Computed values

At the HSE06 on r2SCAN geometries level, interstitial W at a vacancy Frank partial dislocation in Si [Fd-3m, #227] (Burgers vector 1/3⟨111⟩, line along ⟨110⟩, fault plane (111), core structure: 5/7 ring, with every atom fourfold, one defect per 15.4 Å of line) (remark: the same calculation in r2SCAN missed its lab check) shows a binding energy to the dislocation (positive = attractive) at a Fermi level 0.17 eV above the VBM of 1.53 eV and a binding energy to the dislocation (positive = attractive) at a Fermi level 0.92 eV above the VBM of 1.74 eV.